Simulation summary

Na2SO4 (space group Cmcm)
functional: DFT (r2SCAN)
hole polaron level above the VBM: 2.81 eV
self-trapped hole (STH) binding energy: 1.13 eV

SmTiO3Cl (space group C2/m)
functional: DFT (r2SCAN)
hole polaron level above the VBM: 2.16 eV
self-trapped hole (STH) binding energy: 0.83 eV

monoclinic LiErO2
functional: DFT (r2SCAN)
hole polaron level above the VBM: 1.58 eV
self-trapped hole (STH) binding energy: 0.46 eV

orthorhombic TlCdCl3 (space group #62)
functional: r²SCAN+rVV10
hole polaron level above the VBM: 1.16 eV
self-trapped hole (STH) binding energy: 0.27 eV
self-trapped hole (STH) migration energy: 0.13 eV